DFT results

At the PET-MAD-S 1.6 (machine-learned potential) level, trigonal Y3GaN4 in #156 (remark: doubtful: it relaxed to a cell whose proportions differ from the given one's by over 8%) shows an E_form of -1.40 eV atom⁻¹.